Simulation summary

When Cd2Sn2Sb3 (R-3m) is calculated with rev-vdW-DF2, the E_form is 0.0 eV atom⁻¹.
We ran r²SCAN on B1 lutetium mononitride and found that its E_form is -2.1 eV atom⁻¹. Measurements on LuN (Fm-3m) find a formation enthalpy of -339 kJ/mol, or -1.76 eV/atom (rock salt).
We ran r²SCAN+U on GaMoO3 (R3m) and found that its E_form is -2.1 eV atom⁻¹.
When NbSbO5 (C2) is calculated with HSE, the E_form is -2.0 eV atom⁻¹.
We ran vdW-DF-cx on Bi2Te3 (bismuth(III) telluride) (P6_3/mmc) and found that its E_form is -0.2 eV atom⁻¹. As measured, Bi2Te3 (R-3m) has a formation enthalpy of -78.24 kJ/mol (298 K).
We ran r²SCAN+rVV10 on AcTa2O6 (Cmcm) and found that its E_form is -3.3 eV atom⁻¹.
We ran r²SCAN on Y3CO (C2/m) and found that its E_form is -1.5 eV atom⁻¹.
We ran r²SCAN on CaB3O5(OH) (Pna2_1) and found that its E_form is -2.6 eV atom⁻¹.